Simulation summary

Zirconium incorporated on the tantalum sublattice (ZrTa) in trirutile zinc tantalate (substitution level 1/8) was studied in hybrid DFT (HSE06) (remark: doubtful: it includes the strain energy of another functional's geometry), where its ΔE<sub>sub</sub> equals 1.78 eV.
TiAu<sub>2</sub>Zn<sub>2</sub> [Cmcm] was studied in rev-vdW-DF2 (remark: doubtful: it includes the strain energy of another functional's geometry), where its formation energy per atom equals -0.29 eV atom⁻¹.
Within DFT (r2SCAN), CaPdSeO<sub>6</sub> [P312] is found to have a calculated energy band gap of 2.13 eV.
A neutral magnesium monovacancy (VMg) (site 1 of 3) in Mg<sub>3</sub>In<sub>2</sub>SnO<sub>8</sub> [Cm] (28 atoms per supercell) was studied in r2SCAN+D3(BJ)-ATM, where its net spin magnetisation per cell equals 2 μB and its maximum spin magnetic moment on a single atom equals 0.786 μB.
Within DFT (PBEsol), a neutral lanthanum-on-aluminum antisite (LaAl) (next to 12 Al, 1 La and 1 Rh) in LaRhAl<sub>11</sub> [P-1] (26 atoms per supercell) is found to have an electronic DOS in a window of about ±0.4 eV centered on the Fermi energy of 0.434 states/eV per atom.
The (10-10) surface of alpha-UO3 [P-3m1] (9.8 Å film) was studied in rVV10+U, where its valence band maximum below the vacuum level equals 7.51 eV.
Within hybrid DFT (HSE06), Ge<sub>2</sub>SbTeSe<sub>2</sub> [Pm] (remark: doubtful: it includes the strain energy of another functional's geometry) is found to have a Ge<sub>2</sub>SbSe<sub>3</sub>–Ge<sub>2</sub>SbTe<sub>3</sub> mixing energy (P21/m endmembers as reference) of 13.94 meV/atom.
Within DFT (r2SCAN), the (1 1 0) surface of BaSrMgIn [F-43m] (t<sub>film</sub> = 5.8 Å) is found to have a surface energy σ of 0.46 J/m².
Fe<sub>5</sub>Co<sub>6</sub>Al [Immm] was studied in PET-OMat-S (machine-learned potential), where its min. optical phonon freq. at Γ (imag. as negative) equals 122.4 1/cm.
Within DFT (PBEsol), AgCdInSe3 [Cm] is found to have a calculated electronic gap between occupied and empty levels of 0.019 eV.
Within sX-LDA, InSeO3F [P-1] is found to have a calculated minimum vertical band gap of 4.959 eV.
The (10-10) surface of Sc<sub>2</sub>BiSe [R-3m] (t<sub>film</sub> = 6.9 Å) was studied in r2SCAN+D3(BJ), where its vacuum work function equals 3.96 eV.
The (0 0 1) surface of WInO<sub>4</sub> [P2<sub>1</sub>/c] (t<sub>film</sub> = 8.0 Å) was studied in PET-OMAD-S (machine-learned potential), where its surface energy σ equals 1.01 J/m².
Within PET-MAD-S 1.6 (machine-learned potential), Hf5W [Cmmm] is found to have a bulk modulus B<sub>0</sub> of 100 GPa.
Molybdenum incorporated on the niobium sublattice (MoNb) in LiSc<sub>2</sub>NbO<sub>6</sub> [R3] (substitution level 1/4) was studied in HISS (remark: doubtful), where its calculated maximum bandgap in the neighbourhood of the Fermi energy equals 2.764 eV.
RhPdAs [P4/nmm] was studied in hybrid DFT (HSE06), where its electronic DOS in a window of about ±0.2 eV centered on the Fermi energy equals 0.124 states/eV per atom.
Within hybrid DFT (HSE06), Hf<sub>2</sub>TaAu [P4/mmm] is found to have a calculated energy band gap of 0.00 eV.
Within DFT (PBEsol), the (10-10) surface of Zr6CuAs2 [P-62m] (6.4 Å film) is found to have an electronic DOS in a window of about ±0.2 eV centered on the Fermi energy of 1.506 states/eV per atom.
Ca<sub>2</sub>LaIr [Pnma] was studied in PET-MAD-S 1.6 (machine-learned potential), where its G<sub>VRH</sub> equals 20.06 GPa, its VRH-averaged elastic modulus E equals 50.08 GPa, its isotropic Poisson ratio (VRH) equals 0.248, its polycrystalline longitudinal elastic wave velocity v<sub>l</sub> equals 3.244 km s⁻¹, its polycrystalline transverse sound velocity equals 1.877 km s⁻¹ and its Debye temperature from elastic wave velocities equals 199.6 K.
Within GAM, Ga<sub>2</sub>Al<sub>2</sub>PSbAs<sub>2</sub> [Pm] is found to have a polycrystalline longitudinal elastic wave velocity v<sub>l</sub> of 5.168 km s⁻¹, a polycrystalline transverse sound velocity of 3.117 km s⁻¹ and a Debye temperature from elastic wave velocities of 351.4 K.
MgPt4Ni2Pd2 [Imm2] was studied in hybrid DFT (HSE06) (remark: doubtful), where its volume per atom equals 14.6 Å³/atom.
Ge substituting for Al in AlVO4 [P2/c] (1 in 4) was studied in mTASK, where its net spin magnetisation per cell equals 1 μB and its maximum spin magnetic moment on a single atom equals 1.065 μB.
VSnS2Se2 [P2/m] was studied in r2SCAN+D3(BJ), where its electronic DOS in a window of about ±0.2 eV centered on the Fermi energy equals 0.522 states/eV per atom, its electron spin polarization in an energy window around E<sub>F</sub> equals 68.39 % and its maximum spin magnetic moment on a single atom equals 1.302 μB.
ZrZn<sub>3</sub> [P6<sub>3</sub>/mmc] was studied in r2SCAN+SOC, where its formation energy per atom equals -0.32 eV atom⁻¹.
Antimony incorporated on the lead sublattice (SbPb) (site 1 of 2) in MgPb<sub>4</sub>S<sub>5</sub> [C2/m] (substitution level 1/12) was studied in DFT (PBEsol), where its calculated electronic gap between occupied and empty levels equals 0.000 eV.
ordered W<sub>0.2</sub>Mo<sub>0.8</sub>Se<sub>2</sub> [Cm] was studied in r2SCAN+D3(BJ), where its calculated energy band gap equals 1.02 eV. Measurements on W0.2Mo0.8Se2 (alloy, P63/mmc) find a smallest direct gap of 1.55 eV (single crystal, 300 K, A exciton transition energy, exciton binding not added, piezoreflectance).
MgSc<sub>2</sub>N [P6<sub>3</sub>/mmc] was studied in hybrid DFT (HSE06), where its electronic DOS in a window of about ±0.2 eV centered on the Fermi energy equals 0.761 states/eV per atom.
Hafnium incorporated on the niobium sublattice (HfNb) in NbRh<sub>4</sub>Al<sub>5</sub> [P4/mmm] (substitution level 1/4) was studied in DFT (r2SCAN), where its unit-cell parameter a equals 2.962 Å, its c equals 15.93 Å, its mean dopant–neighbour distance over the 12 closest atoms equals 2.920 Å and its change in cell volume per atom equals 0.595 %.
B substituting for Cu (site 2 of 2) in enargite-type Cu3PSe4 (8.33% B) was studied in DFT (r2SCAN) (remark: doubtful: the cells may differ in a second way, such as a distortion that only some of them made, so their differences needn't come from the stated change), where its mean dopant–neighbour distance over the 4 closest atoms equals 2.254 Å.
Within MS-PBEl, the (100) surface of MoP2 [Cmc21] (6.2 Å film) is found to have an electronic DOS in a window of about ±0.2 eV centered on the Fermi energy of 0.735 states/eV per atom.
The (1 1 0) surface of Rb<sub>2</sub>PdF<sub>3</sub>Br [Amm2] (t<sub>film</sub> = 5.4 Å) was studied in DFT (r2SCAN) (remark: doubtful: the cells may differ in a second way, such as a distortion that only some of them made, so their differences needn't come from the stated change), where its valence band maximum below the vacuum level equals 4.97 eV.
Within DFT (r2SCAN), the (1 0 0) surface of Ag<sub>8</sub>As [I4/mmm] (t<sub>film</sub> = 4.3 Å) is found to have a vacuum work function of 3.95 eV.